Simulation summary

- Zr6AlTe2 (#157), Br on the Te site, 1 in every 6 substituted: r2SCAN meta-GGA density of states within about 0.4 eV of the Fermi energy 0.744 states/eV per atom
- Zr2Ta2MoC5 (C2/m), neutral C interstitial, 30-atom cell: MS-B86bl density of states within about 0.4 eV of the Fermi energy 0.315 states/eV per atom
- Sn7GeSi6 (R3m), Pb substituting for Sn (site 6 of 7), 1 in 21: r2SCAN+SOC density of states within about 0.4 eV of the Fermi energy 0.149 states/eV per atom
- Mg3Y3PtSi2 (#157): DFT (PBEsol) density of states within about 0.4 eV of the Fermi energy 0.397 states/eV per atom
- Ti4InBiN2 (#187): vdW-DF3-opt2 density of states within about 0.4 eV of the Fermi energy 0.637 states/eV per atom
- L12 TaRh3, Cr on the Ta site, 1 in every 8 substituted: HISS density of states within about 0.4 eV of the Fermi energy 0.362 states/eV per atom, near-EF spin polarization 5.53 %
- B27 YCu: r2SCAN meta-GGA density of states within about 0.4 eV of the Fermi energy 0.700 states/eV per atom
- A15 Mo3Sn, Lu on the Sn site, 1 in every 8 substituted: DFT (PBEsol) density of states within about 0.4 eV of the Fermi energy 0.584 states/eV per atom
- LaCu4P3 (P4/mmm): WC density of states within about 0.4 eV of the Fermi energy 0.349 states/eV per atom
- Mg2PdGa8 (#123): mBEEF density of states within about 0.4 eV of the Fermi energy 0.342 states/eV per atom
- Ta2NbW3C6 (#8), neutral missing W atom (site 3 of 3), calculated in a cell of 24 atoms: AM05 density of states within about 0.4 eV of the Fermi energy 0.469 states/eV per atom
- PtSe2 (#12): rev-vdW-DF2 density of states within about 0.4 eV of the Fermi energy 0.251 states/eV per atom